DFT results

L21 Co2FeSi(110) | PET-MAD, on structures that it relaxed and DFT didn't (remark: on (110), with the saddle 0.48 eV below the gas) | CO dissociation barrier starting from the gas-phase molecule, with energies and relaxed structures from a machine-learned interatomic potential: 0.00 eV